HSE12s predicts that the v_{Cu}⁰ defect in CuPdHf (P4/nmm, tetragonal) (simulation box of 24 atoms) has an average DOS within approximately ±0.4 eV of the Fermi level of 0.305 states/eV per atom. PET-OMAD-S (machine-learned potential) predicts that Nb4Ta2CN5 (C2/m, monoclinic) has a cell volume per atom of 10.5 A^3/atom. DFT-HSE06 predicts that Sr7Ba2 (P-31m, trigonal) (remark: doubtful) has a theoretical HOMO-LUMO gap of 0.044 eV. DFT-HSE06 gives Al2AuTi3 (110) (P4/mmm, tetragonal) (film 6.0 angstroms in thickness) a WF of 4.20 eV. DFT-r2SCAN gives the (010) surface of Ir3Zn7 (C2/m) (7.7 Å film) a mean nearest-neighbor separation of 2.499 Å, a film thickness (nucleus to nucleus) of 6.468 Å and a minimum atomic pair distance r_min of 2.417 Å. revTPSS predicts that a two-dimensional (2D) nanosheet of ordered WSe0.5Te1.5 (P2_1/m, monoclinic) (N = 2 layers) has an E_vac − E_VBM of 4.57 eV. optB88-vdW gives ZrHf2Sc3N6 (C2/m, monoclinic) (remark: doubtful: it includes the strain energy of another functional's geometry) a heat of formation of -2.26 eV/atom. DFT-r2SCAN gives PtHf2Ge2 (010) (C2/m, monoclinic) (film 4.0 angstroms in thickness) a surface energy per unit area of 1.67 J/m². DFT-HSE06 predicts that Ga3ZnCo4 (11-20) (R-3m, rhombohedral) (film 6.0 angstroms in thickness) (remark: doubtful: the cells may be in different spin or electronic states, so their differences needn't come from the stated change) has an average DOS within approximately ±0.2 eV of the Fermi level of 0.235 states/eV per atom. r2SCAN+D3(BJ)-ATM predicts that the (110) surface of CuBO2 (I-42d) (6.1 Å film) has a theoretical E_gap of 1.96 eV. DFT-PBEsol gives SnCuRhMg (110) (F-43m, cubic) (film 8.9 angstroms in thickness) an average DOS within approximately ±0.2 eV of the Fermi level of 0.433 states/eV per atom. optB88-vdW predicts that CuZr6Te2 (10-10) (P-62m, hexagonal) (film 6.6 angstroms in thickness) has a WF of 3.79 eV. DFT-r2SCAN gives I substituting for Te in rock-salt GaTe (Fm-3m) (1 in 16) an average DOS within approximately ±0.4 eV of the Fermi level of 0.390 states/eV per atom. SOGGA gives the v_{Ru}⁰ defect in RuNb2 (I4/mmm, tetragonal) (27-atom supercell, Ru-rich conditions) (remark: doubtful: it includes the strain energy of another functional's geometry) a defect formation enthalpy ΔHf of 2.67 eV. r2SCAN+rVV10 gives the Na_{Ni} defect in CaF2-type NiSi2 (on 1 of 8 sublattice sites) an energy of substitution of 5.11 eV. r2SCAN+rVV10 gives the v_{O}⁰ defect in AlSr2BaO (Pmmm, orthorhombic) (30-atom simulation cell, with respect to the elemental phases) a defect formation enthalpy ΔHf of 6.67 eV.